formula, symmetry, system, theory, remark, result
m-Hf0.5Zr0.5O2 (space group P21/c) with substitutional La at 3.12% and Sc at 3.12% of cation sites plus charge-compensating vacancies at 1.56% of O sites, -, "fully relaxed, single Hf15Zr15LaScO63 SQS", HSE, not checked against measurements, average high-frequency dielectric constant ε_∞ 4.36
methyl-functionalized amorphous SiO2 (model of SiOCH) with 2.8 Si-CH3/nm² and 1.4 OH/nm², -, "reaction CoCp(CO)2 → Co(C5H5)(CO)* + CO (CoCp(CO)2 = dicarbonyl(cyclopentadienyl)cobalt), supercell area of 1.45 nm²", optB88-vdW//r2SCAN+rVV10, not checked against measurements; one patch of a glass that a learned potential made; the slab may have a lower form, adsorbed-product state energy with respect to the isolated reactants 1.02 eV; E(separated products) − E(separated reactants) 1.48 eV; desorption energy of the gaseous by-product 0.46 eV
isolated neutral Li–Tc atom pair, -, "lowest-lying state found, central collision (b = 0), energy in the centre-of-mass frame", scalar-relativistic Hartree-Fock, not checked against measurements, closest-approach distance at 1 eV 2.162 Å; closest-approach distance at 3 eV 1.723 Å; closest-approach distance at 10 eV 1.281 Å; closest-approach distance at 30 eV 0.983 Å; closest-approach distance at 100 eV 0.713 Å; closest-approach distance at 300 eV 0.502 Å
the gas-phase oxygen transfer MoCp2 + N2O → MoOCp2 + N2, -, -, ωB97M-V//ωB97X-D3(BJ), spin-contaminated, Eckart tunnelling correction κ at 100 °C for the highest transition state in the singlet channel 1; Eckart tunnelling correction κ at 200 °C for the highest transition state in the singlet channel 1; Eckart tunnelling correction κ at 300 °C for the highest transition state in the singlet channel 1; Eckart tunnelling correction κ at 400 °C for the highest transition state in the singlet channel 1
"the gas-phase dissociation Ir(C4H6)⁺ → Ir + 1,3-C4H6⁺", -, ligand: butadiene, ωB97M-V//ωB97X-D3(BJ), "not checked against measurements; unsure, as CCSD(T) disagrees; includes a large, rough spin-orbit shift", ΔE_diss(0 K) 4.57 eV
the reaction HCO* → CH* + O* on Co/Si-terminated CoSi2(110), -, -, rev-vdW-DF2, this method missed its lab check, reaction barrier measured from the adsorbed reactant 0.43 eV
wurtzite CdSe, -, Cl_{Se} center, DD-RSH-CAM, this method missed its lab check, max. stable charge state q 1 e; lowest stable defect charge state 0.00 e
bare monoclinic HfO2(-111), -, "band of the skeletal bend at Mo bonded to Cl and four O (mixed with the skeletal bend at Hf bonded to seven O; one mode per cell) at the reacting site after the step MoO2Cl2 → MoO2Cl* + Cl*, 1.3 nm² cell", rev-vdW-DF2, such values missed their lab check in r2SCAN+rVV10; the product may have lower forms, harm. freq. 471 cm^-1
AlRh, "Pm-3m, No. 221", "off-stoichiometric, +0.2 at.% Rh", RPBE + transition-state theory with r2SCAN vibrations, the same calculation in r2SCAN missed its lab check on diffusion in compounds; a lower path may exist, activation energy for net-transport (not tracer) diffusion of Rh at 300 °C 2.78 eV; log₁₀ of the Rh diffusivity for net mass transport (not the tracer diffusivity) in cm²/s at 100 °C -40.4; log₁₀ of the Rh diffusivity for net mass transport (not the tracer diffusivity) in cm²/s at 300 °C -27.3; log₁₀ of the Rh diffusivity for net mass transport (not the tracer diffusivity) in cm²/s at 400 °C -23.6
Y-for-Ta substitution in amorphous Ta2N, -, arithmetic mean over sites, RPBE on r2SCAN geometries, not checked against measurements; a learned potential made the glass; only 2 sites gave a value; sites were chosen for an easy hop of the host's atom, solute–vacancy binding energy for an adjacent Ta vacancy (positive = attraction) 1.37 eV
amorphous In-Zn mixed oxide with a molar In-to-Zn ratio of 1:1, -, "H atom (of a hydroxyl; nearest O at 0.972 and 2.28 Å; its O has Zn at 2.06 Å (which has 4 O), In at 2.28 Å (6 O), In at 2.29 Å (6 O)) at interstitial H (charge +1; as a hydroxyl; nearest metals Zn at 2.5 Å, In at 2.6 Å, In at 2.6 Å, Zn at 2.6 Å and Zn at 2.9 Å)", LAK on r2SCAN geometries, "such values missed their lab check, which had only other elements; a learned potential made the glass; includes a lasting rearrangement of the glass", C_Q (e²qQ/h) of ²H 0.278 MHz; quadrupolar asymmetry 0.03
beta-N4Si3, -, "H_{i}-Ti_{Si} associate, charge +1, C1 symmetry, local vibrational mode: the 2nd highest of 4, a bend or wag of H across its bond to N", r²SCAN, -, harm. freq. 1388 cm^-1; harmonic vibrational frequency with one ¹⁴N atom 1.07 Å from the defect's H replaced by ¹⁵N 1386 cm^-1
"a-InGaZnO4 surface, OH coverage 6.9 nm⁻²", -, "reaction O-SiH3* + H2O → O-SiH2(OH)* + H2 (co-reactant's ligand exchange; following O-H* + SiH3(NiPr2) → O-SiH3* + HNiPr2; the grafted Si is bonded to one O of the surface), surface supercell of 1.16 nm²", transition-state theory on rev-vdW-DF2//r2SCAN+rVV10, r2SCAN+rVV10 missed its lab check on barriers; a higher saddle may lie on the way; one patch of a glass that a learned potential made; the barrier may be largely the molecule's release from another site, "log10(rate/s⁻¹) per free site from the gas at 1 Torr, 100 °C -5.9; log10(rate/s⁻¹) per free site from the gas at 1 Torr, 200 °C -4.7; log10(rate/s⁻¹) per free site from the gas at 1 Torr, 300 °C -3.9; log10(rate/s⁻¹) per free site from the gas at 1 Torr, 400 °C -3.3; log₁₀ of the first-order rate constant for reaction from the adsorbed state, in s⁻¹, at 100 °C -4.7; log₁₀ of the first-order rate constant for reaction from the adsorbed state, in s⁻¹, at 200 °C -1.1"
the aqueous cleavage of the Ge-O bond of GeH3-OH by F⁻, -, "3 further explicit waters, etchant at 1 mol/L, associative path", r2SCAN-D4/SMD//B3LYP-D4, "this method missed its lab check; no saddle was found, so a constrained structure stands in for it", ΔG of TS1 for Ge-F bond formation at 25 °C with respect to the separate reactants 44.8 kJ/mol; free energy of the second transition state (Ge–O bond breaking and hydrogen transfer) with respect to the isolated reactants at 25 °C 80.3 kJ/mol
Si in place of one Mo atom 2.3 Å below the Mo/Si-terminated tetragonal MoSi2(110) surface, -, Si relaxes off the site, rev-vdW-DF2, "metastable, as a structure with a displaced host atom lies lower", Si height above the topmost atoms of the clean surface -1.49 Å; deviation of the silicon atom from the regular lattice position 0.81 Å; shortest distance from the Si atom to another Si atom 2.51 Å; minimum Si–Mo interatomic distance 2.60 Å; Si Bader charge 0.01 e; greatest distance moved by a host atom 0.61 Å
"the aqueous cleavage of the Sn-O bond of Sn(OH)3-OGa(OH)2(H2O) (a cluster model of an oxide of In, Ga, Zn or Sn, such as IGZO or ITO) by HF with H3O⁺", -, "3 further explicit waters, etchant at 1 mol/L, its parts already together, a path on which the metal first binds the new group", ωB97M-V/SMD//B3LYP-D4, "this method missed its lab check; in ωB97M-V/SMD it lies below a neighboring minimum, so is no barrier from that side; includes the metal's uptake of water; the metal may hold too few waters; forms with a further bridge, which can be much lower, were left out", Gibbs free energy of TS2 (2 H transfers) relative to the separated reactants at 25 °C -67.6 kJ/mol
gaseous Te(NHMe)2, -, name: bis(methylamido)tellurium, ωB97M-V//ωB97X-D3(BJ), not checked against measurements, vertical ionization energy 8.10 eV; adiabatic ionisation energy 7.43 eV; adiabatic electron affinity (EA_a) 0.19 eV; E(neutral) − E(anion) at the anion's equilibrium geometry 1.61 eV
gaseous 4-ClC6H4NH2, -, name: 4-chloroaniline, binary-encounter-Bethe (BEB) theory on Hartree-Fock orbitals with an ωB97M-V threshold, not checked against measurements, electron-impact TICS at 8 eV 0.0174 Å²; electron-impact TICS at 10 eV 0.535 Å²; electron-impact TICS at 12 eV 1.30 Å²; electron-impact TICS at 15 eV 2.96 Å²; electron-impact TICS at 20 eV 6.41 Å²; electron-impact TICS at 30 eV 11.8 Å²
AlIr, "Pm-3m, No. 221", "N_{i} center, another low-energy site, N coordinated by 4 Al and 2 Ir, 1.50 Å from the closest ideal Ir lattice site", RPBE on rescaled r2SCAN geometries, "not checked against measurements; the real crystal is probably full of vacancies, unlike this ideal one", "relative energy E_rel with respect to the site most favoured by r2SCAN (N with 4 Al and 2 Ir neighbours, no zero-point correction) 0.04 eV"
AgO, "P4_2/mmc, No. 131", -, PBEsol + Boltzmann transport with electron-phonon scattering, the same calculation in r2SCAN missed its lab check on Hall coefficients for a constant mean free path, "ordinary R_H (B ∥ a, B → 0, 295 K) -2.01 ×10⁻¹⁰ m³/C; weak-field ordinary Hall constant at 295 K for a c-axis field (positive if hole-like) 1.05 ×10⁻¹⁰ m³/C; ordinary ⟨R_H⟩ (295 K, B → 0, orientation average) -0.988 ×10⁻¹⁰ m³/C; phonon-limited Hall mobility at 295 K from direction-averaged transport coefficients 1.3 cm² V⁻¹ s⁻¹"
polar orthorhombic ZrO2 doped with 3.12% Ca (cation-site basis) with both compensating (1.56%) and uncompensated (3.12%) vacancies on the O sites, -, "stress-free, one Zr31CaO61 SQS, monodomain, 1 = long axis, 3 = polarization direction with fluorite as the nonpolar reference", r²SCAN, not checked against measurements, piezoelectric coefficient e33 -1.58 C m⁻²; piezoelectric coefficient e31 -1.28 C m⁻²; piezoelectric coefficient e32 -1.65 C m⁻²; piezoelectric coefficient e15 -0.17 C m⁻²; piezoelectric coefficient e24 0.68 C m⁻²
zinc-blende InAs, F-43m, "Sc on In's site, neutral", r²SCAN, the host's gap nearly or wholly closes in this functional, isotropic on-site force constant of Sc 8.8 eV/Å²
BN, "F-43m, No. 216", "Si_{N} center, charge state -1", r²SCAN, -, off-centre shift of silicon relative to the lattice site 0.00 Å
gaseous MoO2ClI, -, name: chloroiododioxomolybdenum, ωB97X-D3(BJ), -, distance between the central Mo atom and a coordinating O atom 1.657 Å; distance between the molybdenum and chlorine atoms 2.243 Å; distance between the molybdenum and iodine atoms 2.571 Å; ∠Cl–Mo–I 111 degrees; ∠Cl–Mo–O 110 degrees; ∠I–Mo–O 109 degrees
the gas-phase protolysis ScCl3 + N2H4 → Sc(NH2NH)Cl2 + HCl, -, -, transition-state theory with Eckart tunneling on CCSD(T)//ωB97X-D3(BJ), "the same calculation in ωB97M-V missed its lab check on rates; overstated, as the saddle lies below the reactants; the pair may be trapped as a complex; its basis overbinds saddles with such heavy atoms, so the barrier is probably too low", log10 of the bimolecular rate constant in cm³/(molecule·s) at 100 °C (high-pressure limit) -12.0; log10 of the bimolecular rate constant in cm³/(molecule·s) at 200 °C (high-pressure limit) -11.7; log10 of the bimolecular rate constant in cm³/(molecule·s) at 300 °C (high-pressure limit) -11.8; log10 of the bimolecular rate constant in cm³/(molecule·s) at 400 °C (high-pressure limit) -11.9
isolated neutral Ar–V atom pair, -, "lowest-lying state found, central collision (b = 0), energy in the centre-of-mass frame", scalar-relativistic Hartree-Fock, not checked against measurements, closest-approach distance at 1 eV 2.408 Å; closest-approach distance at 3 eV 1.969 Å; closest-approach distance at 10 eV 1.618 Å; closest-approach distance at 30 eV 1.300 Å; closest-approach distance at 100 eV 0.956 Å; closest-approach distance at 300 eV 0.714 Å
gaseous SiH2F(NsBu2), -, name: (di-sec-butylamino)fluorosilane, binary-encounter-Bethe (BEB) theory on Hartree-Fock orbitals with an ωB97M-V threshold, not checked against measurements, electron-impact TICS at 10 eV 0.241 Å²; electron-impact TICS at 12 eV 0.553 Å²; electron-impact TICS at 15 eV 2.25 Å²; electron-impact TICS at 20 eV 7.72 Å²; electron-impact TICS at 30 eV 16.6 Å²; electron-impact TICS at 50 eV 24.5 Å²
"Ge(100)-(2×1), with one F on each dimer atom", -, "etch step (*Ge)2(*GeF)GeF + HF(g) → (*Ge)(*GeF)GeF2 + *GeH (HF breaking the Ge-Ge back bond), 1.28 nm² cell", r2SCAN+rVV10, not checked against measurements, energy change on adsorption of the intact reactant (negative if bound) -0.58 eV; energy of reaction (infinitely separated reactants to product) 0.11 eV
electron-impact ion-pair formation from gas-phase GeH2(PH3) producing GeH2⁻ and PH3⁺, -, -, B2GP-PLYP-D3(BJ)//ωB97X-D3(BJ), not checked against measurements, thermochemical threshold at 0 K 9.54 eV
gas-phase abstraction pathway from NbI5 + H to NbI4 + HI, -, -, PBE0-D3(BJ) on a saddle from the learned potential OrbMol-v2, not checked against measurements; DFT didn't confirm this saddle, "doublet transition-state energy without ZPE, relative to the free reactants 3.8 kJ/mol"
isolated neutral Tc–Tl atom pair, -, "lowest electronic state found, classical scattering, repulsive part of the potential, vs. center-of-mass energy", scalar-relativistic r2SCAN, not checked against measurements, transport cross section at 100 eV 5.63 Å²; transport cross section at 300 eV 3.61 Å²; transport cross section at 1000 eV 2.08 Å²; transport cross section at 3000 eV 1.17 Å²
single Li adatom on free-standing graphene with a divacancy whose reconstruction gives three five-membered and three seven-membered rings, -, -, rev-vdW-DF2 on r2SCAN+rVV10 geometries, the same calculation in r2SCAN+rVV10 missed its lab check, "−ΔE_ads at the most stable site, relative to the free atom 2.49 eV; ΔE_TS for atom permeation, referenced to the gas-phase atom 0.37 eV; energy of the most strongly bound site measured from the adatom state on the pristine sheet -1.18 eV; energy of the penetration transition state referenced to the adatom on the pristine sheet 1.68 eV"